Simulation summary

Q: What does Stillinger-Weber (force field) give for Cd4ZnS4Se (R3m)?
A: The G$_H$ is 40.23 GPa, the isotropic Young's modulus in the Voigt–Reuss–Hill (VRH) scheme is 99.78 GPa, the single-crystal elastic constant C11 is 120.9 GPa, the single-crystal elastic constant C12 is 36.92 GPa, the single-crystal elastic constant C13 is 33.75 GPa and the single-crystal elastic constant C33 is 125.1 GPa.

Task: estimate the MEAM (force field) result for intermetallic MnFe$_2$Ni (I4/mmm, #139).
Answer: G$_H$ 47.48 GPa, isotropic Young's modulus in the Voigt–Reuss–Hill (VRH) scheme 129.4 GPa, single-crystal elastic constant C11 194.7 GPa, single-crystal elastic constant C12 146.2 GPa, single-crystal elastic constant C13 138.4 GPa and single-crystal elastic constant C33 182.5 GPa

Q: What does PET-OMat-S (machine-learned potential) give for NbCu3 (I4/mmm)?
A: The G$_H$ is 43.12 GPa, the isotropic Young's modulus in the Voigt–Reuss–Hill (VRH) scheme is 118.3 GPa, the single-crystal elastic constant C11 is 245.8 GPa, the single-crystal elastic constant C12 is 71.40 GPa, the single-crystal elastic constant C13 is 144.7 GPa and the single-crystal elastic constant C33 is 173.6 GPa.

Task: estimate the PET-OMat-S (machine-learned potential) result for In2AlNSb2 (P3m1).
Answer: G$_H$ 14.30 GPa, isotropic Young's modulus in the Voigt–Reuss–Hill (VRH) scheme 38.91 GPa, single-crystal elastic constant C11 59.48 GPa, single-crystal elastic constant C12 38.56 GPa, single-crystal elastic constant C13 32.44 GPa and single-crystal elastic constant C33 98.41 GPa

Task: estimate the PBEsol result for K$_2$NaZnF$_6$ (potassium sodium zinc fluoride) (Fm-3m, #225).
Answer: G$_H$ 19.62 GPa, isotropic Young's modulus in the Voigt–Reuss–Hill (VRH) scheme 51.35 GPa, single-crystal elastic constant C11 82.49 GPa, single-crystal elastic constant C12 25.91 GPa, single-crystal elastic constant C44 15.30 GPa and Poisson's ratio from the Hill-averaged bulk and shear moduli 0.309

Q: What does MACE-MPA-0 (machine-learned potential) give for Ti4AlSiC2 (P-6m2)?
A: The G$_H$ is 96.86 GPa, the isotropic Young's modulus in the Voigt–Reuss–Hill (VRH) scheme is 239.3 GPa, the single-crystal elastic constant C11 is 296.9 GPa, the single-crystal elastic constant C12 is 116.7 GPa, the single-crystal elastic constant C13 is 77.23 GPa and the single-crystal elastic constant C33 is 237.5 GPa.

Task: estimate the PET-OMat-S (machine-learned potential) result for Sc2RuCu2 (I4/mmm).
Answer: G$_H$ 51.74 GPa, isotropic Young's modulus in the Voigt–Reuss–Hill (VRH) scheme 134.4 GPa, single-crystal elastic constant C11 181.4 GPa, single-crystal elastic constant C12 86.72 GPa, single-crystal elastic constant C13 72.42 GPa and single-crystal elastic constant C33 175.0 GPa

Task: estimate the PET-OMAD-S (machine-learned potential) result for intermetallic CdCu$_2$Zn$_4$ (I4/mmm, #139).
Answer: G$_H$ 22.01 GPa, isotropic Young's modulus in the Voigt–Reuss–Hill (VRH) scheme 61.45 GPa, single-crystal elastic constant C11 127.6 GPa, single-crystal elastic constant C12 106.6 GPa, single-crystal elastic constant C13 59.43 GPa and single-crystal elastic constant C33 178.3 GPa

Task: estimate the MACE-MPA-0 (machine-learned potential) result for Sc6InN7 (Immm).
Answer: G$_H$ 142.9 GPa, isotropic Young's modulus in the Voigt–Reuss–Hill (VRH) scheme 340.9 GPa, Poisson's ratio from the Hill-averaged bulk and shear moduli 0.193, polycrystalline longitudinal elastic wave velocity v$_l$ 8.754 km s⁻¹, isotropic aggregate V$_S$ 5.400 km s⁻¹ and Debye temperature from elastic wave velocities 781.6 K

Q: What does LDA give for ZnWF6 (P312)?
A: The G$_H$ is 26.16 GPa, the isotropic Young's modulus in the Voigt–Reuss–Hill (VRH) scheme is 70.38 GPa, the single-crystal elastic constant C11 is 90.70 GPa, the single-crystal elastic constant C12 is 59.05 GPa, the single-crystal elastic constant C13 is 66.91 GPa and the single-crystal elastic constant C33 is 131.9 GPa.

Q: What does PBEsol give for Rb$_2$ThAu$_2$Te$_4$ (rubidium thorium gold telluride) (C2/m, #12)?
A: The G$_H$ is 8.32 GPa, the isotropic Young's modulus in the Voigt–Reuss–Hill (VRH) scheme is 21.61 GPa, the Poisson's ratio from the Hill-averaged bulk and shear moduli is 0.299, the polycrystalline longitudinal elastic wave velocity v$_l$ is 2.035 km s⁻¹, the isotropic aggregate V$_S$ is 1.090 km s⁻¹ and the Debye temperature from elastic wave velocities is 111.4 K.

Task: estimate the EAM (force field) result for intermetallic TiAgAl$_6$ (P4/mmm, #123) (remark: doubtful: the cell is unstable against strain in DFT).
Answer: G$_H$ 23.40 GPa, isotropic Young's modulus in the Voigt–Reuss–Hill (VRH) scheme 63.53 GPa, single-crystal elastic constant C11 96.25 GPa, single-crystal elastic constant C12 62.04 GPa, single-crystal elastic constant C13 63.31 GPa and single-crystal elastic constant C33 99.76 GPa

Q: What does PET-OMat-S (machine-learned potential) give for intermetallic TiRhCuSn (F-43m, #216) (remark: doubtful: the cell is unstable against strain in DFT)?
A: The G$_H$ is 26.62 GPa, the isotropic Young's modulus in the Voigt–Reuss–Hill (VRH) scheme is 75.39 GPa, the single-crystal elastic constant C11 is 157.7 GPa, the single-crystal elastic constant C12 is 145.6 GPa, the single-crystal elastic constant C44 is 62.81 GPa and the Poisson's ratio from the Hill-averaged bulk and shear moduli is 0.416.

Q: What does PET-MAD-S 1.6 (machine-learned potential) give for As2 Ba2 In2 P2 Sr1 (Cm, #8)?
A: The G$_H$ is 22.57 GPa, the isotropic Young's modulus in the Voigt–Reuss–Hill (VRH) scheme is 57.08 GPa, the highest zone-center phonon frequency of the computed cell is 298.6 cm^-1, the formation energy referenced to the C2/m phases of Ba$_2$SrIn$_2$As$_4$ and Ba$_2$SrIn$_2$P$_4$ is 2.344 meV/atom, the Poisson's ratio from the Hill-averaged bulk and shear moduli is 0.265 and the polycrystalline longitudinal elastic wave velocity v$_l$ is 3.732 km s⁻¹.

Task: estimate the MACE-MPA-0+D3(BJ) (machine-learned potential) result for SrScAgTe3 (Cmcm).
Answer: G$_H$ 20.72 GPa, isotropic Young's modulus in the Voigt–Reuss–Hill (VRH) scheme 53.25 GPa, Poisson's ratio from the Hill-averaged bulk and shear moduli 0.285, polycrystalline longitudinal elastic wave velocity v$_l$ 3.328 km s⁻¹, isotropic aggregate V$_S$ 1.825 km s⁻¹ and Debye temperature from elastic wave velocities 200.1 K

Q: What does PBEsol give for Na3 O8 P2 Y1 (C2/m, #12)?
A: The G$_H$ is 33.97 GPa, the isotropic Young's modulus in the Voigt–Reuss–Hill (VRH) scheme is 86.54 GPa, the Poisson's ratio from the Hill-averaged bulk and shear moduli is 0.274, the polycrystalline longitudinal elastic wave velocity v$_l$ is 5.748 km s⁻¹ and the isotropic aggregate V$_S$ is 3.207 km s⁻¹.

Q: What does PET-MAD-S 1.6+D3(BJ) (machine-learned potential) give for Li2RbF3 (I4/mmm)?
A: The G$_H$ is 23.81 GPa, the isotropic Young's modulus in the Voigt–Reuss–Hill (VRH) scheme is 62.21 GPa and the Poisson's ratio from the Hill-averaged bulk and shear moduli is 0.307.

Task: estimate the SevenNet-0 (machine-learned potential) result for ScIn$_2$AlN$_4$ (scandium indium aluminum nitride) (Cmmm, #65).
Answer: G$_H$ 79.42 GPa, isotropic Young's modulus in the Voigt–Reuss–Hill (VRH) scheme 209.2 GPa, Poisson's ratio from the Hill-averaged bulk and shear moduli 0.317, polycrystalline longitudinal elastic wave velocity v$_l$ 6.833 km s⁻¹, isotropic aggregate V$_S$ 3.537 km s⁻¹ and Debye temperature from elastic wave velocities 519.4 K

Task: estimate the PET-OMat-S (machine-learned potential) result for CrAl$_2$ScN (chromium aluminum scandium nitride) (P4/mmm, #123).
Answer: G$_H$ 34.42 GPa, isotropic Young's modulus in the Voigt–Reuss–Hill (VRH) scheme 93.03 GPa, single-crystal elastic constant C11 121.8 GPa, single-crystal elastic constant C12 78.36 GPa, single-crystal elastic constant C13 84.72 GPa and single-crystal elastic constant C33 250.4 GPa

Q: What does MACE-MPA-0 (machine-learned potential) give for Rb2Li2MgZnSe4 (C222)?
A: The G$_H$ is 13.79 GPa, the isotropic Young's modulus in the Voigt–Reuss–Hill (VRH) scheme is 34.32 GPa, the highest zone-center phonon frequency of the computed cell is 371.4 cm^-1, the Poisson's ratio from the Hill-averaged bulk and shear moduli is 0.244, the polycrystalline longitudinal elastic wave velocity v$_l$ is 3.317 km s⁻¹ and the isotropic aggregate V$_S$ is 1.930 km s⁻¹.

Task: estimate the PET-OMAD-S+D3(BJ) (machine-learned potential) result for ordered W$_{0.25}$Mo$_{0.75}$S$_2$ (P-6m2, #187).
Answer: G$_H$ 52.00 GPa, isotropic Young's modulus in the Voigt–Reuss–Hill (VRH) scheme 128.6 GPa, single-crystal elastic constant C11 247.2 GPa, single-crystal elastic constant C12 67.55 GPa, single-crystal elastic constant C13 21.25 GPa and single-crystal elastic constant C33 101.5 GPa

Task: estimate the SevenNet-l3i5 (machine-learned potential) result for MgZn$_2$Ga$_2$O$_6$ (magnesium zinc gallium oxide) (R3m, #160).
Answer: G$_H$ 45.21 GPa, isotropic Young's modulus in the Voigt–Reuss–Hill (VRH) scheme 123.2 GPa, single-crystal elastic constant C11 213.3 GPa, single-crystal elastic constant C12 142.8 GPa, single-crystal elastic constant C13 94.70 GPa and single-crystal elastic constant C33 252.0 GPa

Q: What does PET-OMat-S+D3(BJ) (machine-learned potential) give for Br3 Cd1 Cl3 Rb1 Sb1 (P1, #1) (remark: doubtful: it relaxed to a cell whose proportions differ from the given one's by over 8%)?
A: The G$_H$ is 4.75 GPa, the isotropic Young's modulus in the Voigt–Reuss–Hill (VRH) scheme is 12.06 GPa, the highest zone-center phonon frequency of the computed cell is 236.5 cm^-1, the formation energy referenced to the P312 phases of RbCdSbCl$_6$ and RbCdSbBr$_6$ is -2.604 meV/atom, the Poisson's ratio from the Hill-averaged bulk and shear moduli is 0.270 and the polycrystalline longitudinal elastic wave velocity v$_l$ is 2.020 km s⁻¹.

Q: What does SevenNet-0 (machine-learned potential) give for intermetallic TaVAu$_6$ (Cmmm, #65)?
A: The G$_H$ is 17.56 GPa, the isotropic Young's modulus in the Voigt–Reuss–Hill (VRH) scheme is 50.68 GPa, the Poisson's ratio from the Hill-averaged bulk and shear moduli is 0.444, the polycrystalline longitudinal elastic wave velocity v$_l$ is 3.211 km s⁻¹, the isotropic aggregate V$_S$ is 1.023 km s⁻¹ and the Debye temperature from elastic wave velocities is 133.6 K.

Q: What does MACE-MPA-0 (machine-learned potential) give for K3RbAu2Sb2 (Pm)?
A: The G$_H$ is 8.13 GPa, the isotropic Young's modulus in the Voigt–Reuss–Hill (VRH) scheme is 21.43 GPa, the Poisson's ratio from the Hill-averaged bulk and shear moduli is 0.317, the polycrystalline longitudinal elastic wave velocity v$_l$ is 2.489 km s⁻¹, the isotropic aggregate V$_S$ is 1.288 km s⁻¹ and the Debye temperature from elastic wave velocities is 130.5 K.

Task: estimate the PET-OMAD-S (machine-learned potential) result for BaPdCuGa (R3m).
Answer: G$_H$ 17.27 GPa, isotropic Young's modulus in the Voigt–Reuss–Hill (VRH) scheme 46.79 GPa, single-crystal elastic constant C11 102.3 GPa, single-crystal elastic constant C12 52.60 GPa, single-crystal elastic constant C13 27.46 GPa and single-crystal elastic constant C33 76.08 GPa

Task: estimate the PET-OMAD-S (machine-learned potential) result for ordered InP$_{0.5}$Sb$_{0.5}$ (Pmn2$_1$, #31).
Answer: G$_H$ 21.85 GPa, isotropic Young's modulus in the Voigt–Reuss–Hill (VRH) scheme 57.20 GPa, Poisson's ratio from the Hill-averaged bulk and shear moduli 0.309, empirically estimated Vickers hardness 3.299 GPa, polycrystalline longitudinal elastic wave velocity v$_l$ 3.839 km s⁻¹ and isotropic aggregate V$_S$ 2.019 km s⁻¹

Task: estimate the PET-MAD-S 1.6 (machine-learned potential) result for CsInBiH (P3m1).
Answer: G$_H$ 12.44 GPa, isotropic Young's modulus in the Voigt–Reuss–Hill (VRH) scheme 31.19 GPa, single-crystal elastic constant C11 49.51 GPa, single-crystal elastic constant C12 14.33 GPa, single-crystal elastic constant C13 11.33 GPa and single-crystal elastic constant C33 26.42 GPa

Q: What does PBEsol give for NaLiZrF6 (P312)?
A: The G$_H$ is 26.55 GPa, the isotropic Young's modulus in the Voigt–Reuss–Hill (VRH) scheme is 67.63 GPa, the highest zone-center phonon frequency of the computed cell is 568.5 cm^-1, the formation energy referenced to the P-31m phases of Na$_2$ZrF$_6$ and Li$_2$ZrF$_6$ is 13.23 meV/atom, the Poisson's ratio from the Hill-averaged bulk and shear moduli is 0.274 and the polycrystalline longitudinal elastic wave velocity v$_l$ is 4.958 km s⁻¹.

Task: estimate the MACE-MPA-0 (machine-learned potential) result for Pb4 S1 Se1 Te2 (R3m, #160).
Answer: G$_H$ 21.17 GPa, isotropic Young's modulus in the Voigt–Reuss–Hill (VRH) scheme 54.25 GPa, single-crystal elastic constant C11 68.16 GPa, single-crystal elastic constant C12 24.37 GPa, single-crystal elastic constant C13 32.04 GPa and single-crystal elastic constant C33 58.93 GPa

Q: What does SevenNet-l3i5 (machine-learned potential) give for Bi1 Ge1 Nd1 (Cmcm, #63)?
A: The G$_H$ is 23.30 GPa, the isotropic Young's modulus in the Voigt–Reuss–Hill (VRH) scheme is 61.21 GPa, the Poisson's ratio from the Hill-averaged bulk and shear moduli is 0.313, the polycrystalline longitudinal elastic wave velocity v$_l$ is 3.189 km s⁻¹, the isotropic aggregate V$_S$ is 1.663 km s⁻¹ and the Debye temperature from elastic wave velocities is 182.5 K.

Q: What does PBEsol give for CuHg$_2$TlTe$_4$ (copper mercury thallium telluride) (Cm, #8)?
A: The G$_H$ is 14.34 GPa, the isotropic Young's modulus in the Voigt–Reuss–Hill (VRH) scheme is 38.64 GPa, the Poisson's ratio from the Hill-averaged bulk and shear moduli is 0.347, the polycrystalline longitudinal elastic wave velocity v$_l$ is 2.850 km s⁻¹, the isotropic aggregate V$_S$ is 1.378 km s⁻¹ and the Debye temperature from elastic wave velocities is 144.6 K.